First-principles data

Task: estimate the r²SCAN on r²SCAN+rVV10 geometries result for a surface Cu atom (bonded to 9 Cu, and to I of the adsorbate; 0.2 Å below the adsorbate-free surface's top heavy atom) beside intact adsorbed IF5 on adsorbate-free Cu(111) (surface coverage 1.14 nm⁻²) (remark: partly dissociated, with a bond stretched by over 18%).
Answer: Bader charge of Cu (ground state) 0.00 e and Bader charge of Cu (with the core hole, counting its charge) 0.49 e